Within MACE-MPA-0+D3(BJ) (machine-learned potential), monoclinic LuScTa2O8 (space group P2, #3) (-1% axial strain in the [001] direction) is found to have an E(ε) − E(0) of 0.776 meV per atom and a uniaxial normal stress (compression negative) of -2.051 GPa.

zinc blende cadmium telluride (space group F-43m, #216) (+1.6% uniaxial deformation along [001], cell otherwise fixed) was studied in PBE, where its E(ε) − E(0) equals 1.136 meV per atom and its uniaxial normal stress (compression negative) equals 0.739 GPa.